[GW (G0W0 from PBEsol)] Ga3AlN4 in P-43m, no. 215, uniaxially strained by +1% along [111]: theoretical VBM–CBM gap = 3.59 eV; vs experiment: Al0.25Ga0.75N (alloy): optical gap = 4.2 eV (film, nanostructure, 10 K, approximate absorption edge, waveguide layer in GaN quantum dot heterostructure, photoluminescence excitation)
[HSEsol] Sn2Ge2SeSTe2 in Pm, no. 6, (001) biaxial strain, ε_∥ = +3%, ε_⊥ = 0: theoretical VBM–CBM gap = 1.06 eV
[r²SCANh] SnGe4SSe4 in C2/m (remark: doubtful: the step to a band edge, which was taken from another method's bands, may not hold here): theoretical VBM–CBM gap = 0.00 eV
[rev-vdW-DF2] Sn3SO6 in Cmcm, no. 63, cell parameters taken from Pb3SO6: theoretical VBM–CBM gap = 2.69 eV
[optB88-vdW] rhombohedral Bi2Se3 in R-3m, no. 166, (0001) biaxial strain, ε_∥ = +2%, ε_⊥ = 0: theoretical VBM–CBM gap = 0.25 eV; vs experiment: unstrained Bi2Se3 (R-3m): band gap = 0.29 eV
[DFT-LDA] InBiSe in P3m1, +1.6% biaxial strain in the (0001) plane: theoretical VBM–CBM gap = 0.00 eV
[HSE06@PBE] AlB3N2As2 in Pmm2, no. 25: theoretical VBM–CBM gap = 0.93 eV
[DFT (PBE)] AuAlO2 in P3m1, no. 156 (remark: doubtful: it relaxed to a cell whose proportions differ from the given one's by over 8%): theoretical VBM–CBM gap = 0.00 eV